Q: What does r²SCAN with HSE06's shift give for amorphous Sb21Ge13Ag10Se56 (remark: a learned potential made the glass)?
A: The RI at 1550 nm is 3.155.

Q: What does r²SCAN with HSE06's shift give for non-crystalline As–Se (5 at.% As and 95 at.% Se) (remark: a learned potential made the glass)?
A: The RI at 1550 nm is 2.645.

Task: estimate the r²SCAN with HSE06's shift result for non-crystalline Ge–Te–Se–S (22 at.% Ge, 28 at.% Te, 25 at.% Se and 25 at.% S) (remark: a learned potential made the glass).
Answer: RI at 1550 nm 2.724

Q: What does r²SCAN with HSE06's shift give for non-crystalline Ge–Te–Se–S (30 at.% Ge, 20 at.% Te, 18 at.% Se and 32 at.% S) (remark: a learned potential made the glass)?
A: The RI at 1550 nm is 2.661.

Q: What does r²SCAN with HSE06's shift give for non-crystalline As–Te–Se (5 at.% As, 25 at.% Te and 70 at.% Se) (remark: a learned potential made the glass)?
A: The RI at 1550 nm is 3.303.

Task: estimate the r²SCAN with HSE06's shift result for non-crystalline Ga–In–Se (25 at.% Ga, 15 at.% In and 60 at.% Se) (remark: a learned potential made the glass).
Answer: RI at 1550 nm 2.642

Task: estimate the r²SCAN with HSE06's shift result for amorphous Ge40As10Sb5Te45 (remark: a learned potential made the glass).
Answer: RI at 1550 nm 4.842

Q: What does r²SCAN with HSE06's shift give for non-crystalline SiTe (atomic ratio Si:Te = 25:75) (remark: a learned potential made the glass)?
A: The RI at 1550 nm is 3.276.

Q: What does r²SCAN with HSE06's shift give for non-crystalline GaGeSbS (atomic ratio Ga:Ge:Sb:S = 20:20:30:30) (remark: a learned potential made the glass)?
A: The RI at 1550 nm is 4.291.

Q: What does r²SCAN with HSE06's shift give for non-crystalline In–Ge–Sb–Te (20 at.% In, 30 at.% Ge, 12 at.% Sb and 38 at.% Te) (remark: a learned potential made the glass)?
A: The RI at 1550 nm is 4.971.

Task: estimate the r²SCAN with HSE06's shift result for non-crystalline Ge–Sb–Te (7 at.% Ge, 35 at.% Sb and 58 at.% Te) (remark: a learned potential made the glass).
Answer: RI at 1550 nm 5.001

Task: estimate the r²SCAN with HSE06's shift result for non-crystalline Ge–Sb–Te–Se (21 at.% Ge, 15 at.% Sb, 29 at.% Te and 35 at.% Se) (remark: a learned potential made the glass).
Answer: RI at 1550 nm 3.442